ZrAsSe in P4/nmm, spin-orbit: if heavy | r2SCAN with the coupling to phonons | Sommerfeld constant from r2SCAN with any spin-orbit coupling correction included 3.87 mJ/(mol K²)
lanthanum titanium nitride (La3Ti2N6) in I4/mmm | r2SCAN with the coupling to phonons | Sommerfeld constant from r2SCAN with any spin-orbit coupling correction included 6.85 mJ/(mol K²)